We ran optB86b-vdW on r2SCAN geometries on substitutional beryllium on the tantalum site in tantalum nitride (P-62m) (most favorable crystallographically distinct site) (remark: not checked against measurements; may not be converged with the cell's size) and found that its defect formation energy of dissolved Be, chemical potentials fixed by bulk Be and bulk Ta is 2.06 eV.
When Ru on Nb's site in NbSi2 (P6222) (rich limits set by the pure elements or spontaneous vacancies, ignoring other compounds) is calculated with r2SCAN meta-GGA (remark: not checked against measurements), the dissolution energy of Ru from bulk Ru (Nb-rich) is 0.85 eV and the dissolution energy of Ru from bulk Ru (Si-rich) is -0.76 eV.
We ran optB86b-vdW on r2SCAN geometries on Re on Ni's site in NiAl (Pm-3m) (rich limits set by the pure elements or spontaneous vacancies, ignoring other compounds) (remark: not checked against measurements) and found that its dissolution energy of Re from bulk Re (Ni-rich) is 1.42 eV and its dissolution energy of Re from bulk Re (Al-rich) is 0.35 eV.
We ran PBEsol on rescaled r2SCAN geometries on B trapped at a vacancy of Ru in Ru2Al3 (I4/mmm) (B next to 4 Ru and 1 Al, one Al atom moved from its own site to a site of Ru, including the vacancy's formation, B taken from B2H6 with release of H2, removed Ru referred to the pure element) (remark: not checked against measurements) and found that its solution energy without ZPE correction is 2.16 eV and its energy of solution corrected for zero-point vibrations using r2SCAN frequencies is 1.82 eV.
We ran HSE06 on r2SCAN geometries on an added Ti atom in a-Si3N4 (net charge 0, mean of per-cell minimum-energy sites) (remark: not checked against measurements; a learned potential made the glass; the guest binds to a flaw of the glass in some cells; the glass settled further in some cells) and found that its solution energy (atomic Ti reference) is -4.48 eV.
When substitutional germanium on the aluminum site in niobium trialuminide (I4/mmm) (most favorable crystallographically distinct site) is calculated with RPBE on r2SCAN geometries (remark: not checked against measurements), the defect formation energy of dissolved Ge, chemical potentials fixed by bulk Ge and bulk Al is 0.49 eV.
When substitutional manganese on the niobium site in niobium carbide (Fm-3m) (chemical-potential range limited by precipitation of the pure elements or by vacancies forming spontaneously, without other compounds as competing phases) is calculated with optB86b-vdW on r2SCAN geometries (remark: not checked against measurements), the dissolution energy of Mn from bulk Mn (Nb-rich) is 1.28 eV and the dissolution energy of Mn from bulk Mn (C-rich) is 1.15 eV.
When substitutional zinc on the silicon site in palladium silicide (P-62m) (lowest-energy inequivalent site, rich limits bounded by the elemental phases or spontaneous vacancy formation, competing compounds not considered) is calculated with PBEsol on r2SCAN geometries (remark: not checked against measurements), the dissolution energy of Zn from bulk Zn (Pd-rich) is -1.46 eV and the dissolution energy of Zn from bulk Zn (Si-rich) is 0.83 eV.
When Ir on N's site in MoN (Pnma) (rich limits set by the pure elements or spontaneous vacancies, ignoring other compounds) is calculated with optB86b-vdW on r2SCAN geometries (remark: not checked against measurements; the perfect host can distort, which makes this less sure), the dissolution energy of Ir from bulk Ir (Mo-rich) is 5.39 eV and the dissolution energy of Ir from bulk Ir (N-rich) is 6.47 eV.
When Sc on W's site in W2C (P-31m) is calculated with optB86b-vdW on r2SCAN geometries (remark: not checked against measurements), the defect formation energy of dissolved Sc, chemical potentials fixed by bulk Sc and bulk W is -1.56 eV.
We ran r2SCAN+rVV10 on rescaled r2SCAN geometries on bromine trapped by the scandium vacancy in scandium trialuminide (Pm-3m) (Br neighboring 12 Al, incl. Sc vacancy formation, μ_Br from Br2(g), μ_Sc from pure Sc) (remark: not checked against measurements) and found that its solution energy without ZPE correction is 4.17 eV and its energy of solution corrected for zero-point vibrations using r2SCAN frequencies is 4.18 eV.
We ran PBEsol on r2SCAN geometries on interstitial rhodium in hafnium (P63/mmc) (remark: not checked against measurements) and found that its Rh defect formation energy (reference: elemental bulk Rh) is 1.22 eV.
We ran PBEsol on r2SCAN geometries on an added Pt atom in a-TaB2 (initially placed in the largest voids and relaxed, averaged over sites) (remark: not checked against measurements; a learned potential made the glass) and found that its formation energy in the Pt-rich limit (bulk Pt reference) is 0.26 eV.
We ran r2SCAN meta-GGA on substitutional antimony on the titanium site in Ti2CN (I41/amd) (atomically ordered alloy) (remark: not checked against measurements) and found that its defect formation energy of dissolved Sb, chemical potentials fixed by bulk Sb and bulk Ti is 7.61 eV.
We ran RPBE on r2SCAN geometries on an extra Y atom in amorphous Ni50Ta50 (relaxed from the largest voids, mean over sites) (remark: not checked against measurements; a learned potential made the glass) and found that its formation energy in the Y-rich limit (bulk Y reference) is 1.49 eV.
We ran r2SCAN on r2SCAN+rVV10 geometries on one H2 molecule in non-crystalline Y2O3 (at the minimum-energy site of one simulation cell, centre 1.55 Å from the closest atom of the guest-free glass, closest contact H···O = 2.40 Å) (remark: not checked against measurements; a learned potential made the glass; bonds of the glass change; for the intact gas, which may also react with the glass) and found that its incorporation energy E_inc (free-gas reference, negative means bound) is 0.37 eV.
We ran r2SCAN on r2SCAN+rVV10 geometries on one Ne atom in non-crystalline Zr2Al2O7 (at the minimum-energy site of one simulation cell, centre 2.55 Å from the closest atom of the guest-free glass, closest contact Ne···O = 2.59 Å) (remark: not checked against measurements; a learned potential made the glass) and found that its incorporation energy E_inc (free-gas reference, negative means bound) is 0.27 eV.
We ran r2SCAN+rVV10 on one Kr atom in non-crystalline Y2Si2O7 (at the minimum-energy site of one simulation cell, centre 2.44 Å from the closest atom of the guest-free glass, closest contact Kr···O = 2.82 Å) (remark: not checked against measurements; a learned potential made the glass; bonds of the glass change) and found that its incorporation energy E_inc (free-gas reference, negative means bound) is 0.86 eV and its solution-energy zero-point correction ΔE_ZPE is 0.02 eV.
When an interstitial W atom in phosphosilicate glass with P/Si ratio 1/8 (net charge 0, mean of per-cell minimum-energy sites) is calculated with PBEsol on r2SCAN geometries (remark: not checked against measurements; the glass is a bond-switching model), the formation energy in the W-rich limit (bulk W reference) is 2.91 eV and the solution energy (atomic W reference) is -6.24 eV.
We ran r2SCAN meta-GGA on Ir on Si's site in Ti5Si3 (P63/mcm) (rich limits set by the pure elements or spontaneous vacancies, ignoring other compounds) (remark: not checked against measurements) and found that its dissolution energy of Ir from bulk Ir (Ti-rich) is -1.41 eV and its dissolution energy of Ir from bulk Ir (Si-rich) is 0.77 eV.
We ran r2SCAN meta-GGA on interstitial molybdenum in Ta4N5 (I4/m) (remark: not checked against measurements) and found that its Mo defect formation energy (reference: elemental bulk Mo) is 2.03 eV.
We ran RPBE on r2SCAN geometries on substitutional ruthenium on the tantalum site in Ta5N6 (P63/mcm) (most favorable crystallographically distinct site) (remark: not checked against measurements) and found that its defect formation energy of dissolved Ru, chemical potentials fixed by bulk Ru and bulk Ta is 2.62 eV.
When one He atom in non-crystalline MgAl2O4 (at the minimum-energy site of one simulation cell, centre 2.67 Å from the closest atom of the guest-free glass, closest contact He···O = 2.69 Å) is calculated with rev-vdW-DF2 on r2SCAN+rVV10 geometries (remark: not checked against measurements; a learned potential made the glass), the incorporation energy E_inc (free-gas reference, negative means bound) is 0.06 eV.
We ran PBEsol on r2SCAN geometries on Au on Mo's site in Mo2C (Pbcn) (rich limits set by the pure elements or spontaneous vacancies, ignoring other compounds) (remark: not checked against measurements) and found that its dissolution energy of Au from bulk Au (Mo-rich) is 2.93 eV and its dissolution energy of Au from bulk Au (C-rich) is 2.63 eV.
When an added Ni atom in a-HfSiO4 (net charge 0, mean of per-cell minimum-energy sites) is calculated with DD-PBE0 on r2SCAN geometries (remark: not checked against measurements; a learned potential made the glass), the solution energy (atomic Ni reference) is -1.28 eV.
When interstitial bromine in titanium disilicide (Cmcm) (lowest-energy site, Br kicks out Si and occupies its site, Br coordinated by 6 Ti and 7 Si, host Si displaced off-lattice, Br referenced to gas-phase Br2) is calculated with RPBE on rescaled r2SCAN geometries (remark: not checked against measurements; the lowest interstitial has a host atom off its site, which may take a high barrier to reach), the solution energy without ZPE correction is 7.24 eV and the energy of solution corrected for zero-point vibrations using r2SCAN frequencies is 7.26 eV.
We ran PBEsol on r2SCAN geometries on substitutional copper on the iridium site in iridium monosilicide (Pnma) (remark: not checked against measurements) and found that its defect formation energy of dissolved Cu, chemical potentials fixed by bulk Cu and bulk Ir is 0.76 eV.
When Sb on Si's site in Ti3SiC2 (P63/mmc) is calculated with RPBE on r2SCAN geometries (remark: not checked against measurements), the defect formation energy of dissolved Sb, chemical potentials fixed by bulk Sb and bulk Si is 0.43 eV.
When Os on Si's site in TiSi (Pnma) (rich limits set by the pure elements or spontaneous vacancies, ignoring other compounds) is calculated with RPBE on r2SCAN geometries (remark: not checked against measurements), the dissolution energy of Os from bulk Os (Ti-rich) is 0.15 eV and the dissolution energy of Os from bulk Os (Si-rich) is 1.63 eV.
When substitutional vanadium in tungsten (Pm-3n) (most favorable crystallographically distinct site) is calculated with PBEsol on r2SCAN geometries (remark: not checked against measurements), the V defect formation energy (reference: elemental bulk V) is -0.21 eV.
We ran optB86b-vdW on r2SCAN geometries on interstitial manganese in titanium diboride (P6/mmm) (remark: not checked against measurements; may not be converged with the cell's size) and found that its Mn defect formation energy (reference: elemental bulk Mn) is 8.08 eV.
We ran PBEsol on rescaled r2SCAN geometries on bromine trapped by the nickel vacancy in dinickel silicide (Pnma) (lowest-energy inequivalent Ni site, 9 Ni and 1 Si nearest neighbours of Br, with one Si transferred from its own sublattice to a site of Ni, vacancy formation energy included, Br delivered by HBr with evolution of H2, removed Ni to the elemental standard) (remark: not checked against measurements) and found that its solution energy without ZPE correction is 5.82 eV and its energy of solution corrected for zero-point vibrations using r2SCAN frequencies is 5.82 eV.